- t-Te, (0001) face, thickness t = 15.9 Å: LAK (remark: doubtful: it includes the strain energy of another functional's geometry) E_surf 0.43 J/m2
- orthorhombic HfNZr [#31]: DFT (PBEsol) cell volume per atom 15.4 Å³ per atom
- monoclinic Mg₂O₃Zn [#11], (1 0 0) face, thickness t = 15.3 Å: DFT-LDA mean nearest-neighbour distance 2.006 Å, slab thickness d between the centres of the outermost atoms 14.29 Å, closest atom–atom distance 1.879 Å
- orthorhombic Cu₃LaNi₂ [#65]: DFT-LDA polycrystalline longitudinal sound velocity 5.023 km/s, transverse acoustic velocity vT in polycrystalline form 2.566 km/s, Debye temperature from elastic constants 354.2 K [experiment: Cu3LaNi2 (Haucke compound, P6/mmm): Debye temperature = 322.9 K (polycrystal, calorimetric, low-temperature calorimetry)]